formula, space group, functional, formation energy [eV per atom]
Ba2SiTe4, P21/m, DFT-r2SCAN, -1.29